At the SevenNet-0+D3(BJ) (machine-learned potential) level, Mg4SiGeO8 [F-43m] shows a bulk modulus B of 170 GPa.

According to r²SCAN, intermetallic BaPtZn3 [Cmc2_1] has an a of 4.364 Å, a cell length b of 12.26 Å, a unit cell dimension c of 8.176 Å, a ρ of 8.027 g cm⁻³, a mean nearest-neighbour (NN) spacing of 2.675 Å and a closest atom–atom distance of 2.513 Å.

According to r²SCAN, the (010) surface of ScGaAl [Pnma] (8.1 Å film) has a surface energy σ of 1.46 J/m^2.

At the rev-vdW-DF2 level, Ru4Rh [P-3m1] shows an average DOS within approximately ±0.4 eV of the Fermi level of 0.937 states/eV per atom.